Calculated properties

compound, system, theory, shortest bond from adsorbate N to surface Rh [Å], largest change in Zr-N bond length on adsorption [Å], largest change in Zr-C bond length on adsorption [Å], largest change in C-H bond length on adsorption [Å]
ZrCp(NMe2)3 adsorbed on bare Rh(111), "non-dissociative adsorption, θ = 1.01 nm⁻²", r²SCAN+rVV10, 2.13, 0.136, 0.106, 0.018